Calculations on an O atom (of a hydroxyl; neighbours In at 2.12 Å (which has 6 O), In at 2.14 Å (6 O); H at 0.980 Å; 0.98 Å from the defect) at interstitial H (charge +1; as a hydroxyl; nearest metals Ga at 2.5 Å, Ga at 2.5 Å, In at 2.7 Å, In at 2.7 Å and In at 3.0 Å) in amorphous InGaZnO4 (cooled at 3 K/ps) with HSE06 ΔSCF on r2SCAN geometries (remark: a learned potential made the glass; without the cell's charged background, about 0.2 eV higher per unit of positive charge) yield a core-level O 1s binding-energy shift (relative to its element's mean in the defect-free film) of 1.30 eV.